Crystal	System	Theory	Remark	Separation of cation layers 7 and 8 (layer 1 at the face with positive polarization charge) [Å]
slab model of the orthorhombic Pca21 ZrO2 (001) surface (free-standing, 8 cation layers)	polar axis: c, substitution: O → 2 F, substitutions per face per cell: 2, cell area: 27 Å², face labels: by as-cut polarization	r²SCAN+rVV10	not checked against measurements; the film left that phase as it relaxed, and what it became depends on the search	2.823
slab model of the orthorhombic Pca21 HfO2 (011) surface (free-standing, 8 cation layers)	polarization along c, 1 OH⁻ adsorbed on the positive surface and 1 H⁺ on the negative surface per 37 Å² cell	r²SCAN+rVV10	not checked against measurements	1.603
a free-standing (011) film of 8 cation layers cut from polar orthorhombic (Pca21) Hf0.5Zr0.5O2	polar axis c, Hf and Zr in alternate planes, at +3% biaxial strain, with 1 × (OH⁻ added on the positive face and H⁺ added on the negative face) per 40 Å² cell	r²SCAN+rVV10	not checked against measurements	1.508